Computed values

NbN (niobium nitride) (space group #225), in biaxial tension in (110), equal strains in the plane, free along its normal by RPBE (remark: not checked against measurements; in r2SCAN the structure is unstable, or nearly so, even before it's strained; earlier instabilities weren't tested) → theoretical strength σ_th under biaxial loading (first maximum of true stress vs. strain) 51.9 GPa, engineering strain at the ideal biaxial strength 26 %
ZrN (zirconium nitride) (space group #225), in biaxial tension in (100), equal strains in the plane, free along its normal by r2SCAN (remark: not checked against measurements; in r2SCAN an instability sets in before the peak) → theoretical strength σ_th under biaxial loading (first maximum of true stress vs. strain) 35.0 GPa, engineering strain at the ideal biaxial strength 14 %, theoretical strength as a fraction of the biaxial elastic modulus 0.058